## AgCd2AlSe4 (space group I-42m), (100) surface, 15.0 Å film
r2SCAN+D3(BJ)-ATM results
conduction band minimum below the vacuum level: 4.95 eV

## Cu3Pd3Cr (space group P63/m, #176), (0001)-oriented surface, 4.4-Å-thick slab
PBEsol results
remark: not the ground state
near-Fermi-level density of states (DOS, window half-width ≈ 0.2 eV): 0.788 states/eV per atom
spin polarisation near the Fermi level: 50.72 %
largest atomic spin magnetic moment: 3.228 μ_B

## Cr2Ir9Ni (space group P4/mmm), neutral Cr-on-Ir antisite (site 3 of 4), 48-atom cell, from the pure elements
r2SCAN results
remark: doubtful
energy of formation: 0.40 eV

## Al4ZnAg3Ba2 (space group P-4m2, #115), neutral missing Ba atom, 40-site supercell, all Δμ = 0 relative to the elemental phases
PBEsol results
energy of formation: 3.16 eV

## SnTiMg2 (space group P4/mmm, #123), Cd-on-Mg substitution, 1/16 substitution
HSE12 results
near-Fermi-level density of states (DOS, window half-width ≈ 0.4 eV): 0.363 states/eV per atom

## Zr3V2C5 (space group C2/m), neutral Zr-on-V antisite, 30-atom cell
PBEsol results
near-Fermi-level density of states (DOS, window half-width ≈ 0.4 eV): 0.362 states/eV per atom

## Pd3PtSr2Si4 (space group C222, #21), neutral interstitial N atom, supercell size: 30 atoms
SG4 results
near-Fermi-level density of states (DOS, window half-width ≈ 0.4 eV): 0.421 states/eV per atom

## K2SrCd2O4 (space group C2/m), (010) surface, 5.6 Å film
LDA results
ionization energy: 4.19 eV